compound, space group, method, magnetic moment [μB per atom]
HfTa₂GeC₂, P6₃/mmc, DFT (r2SCAN), 0.00